First-principles data

Ba-Au-In compound Ba3Au2In4 in C2/m, (001) facet, terminated by Ba over In by r²SCAN → azimuthally averaged tensile surface stress 0.8 N/m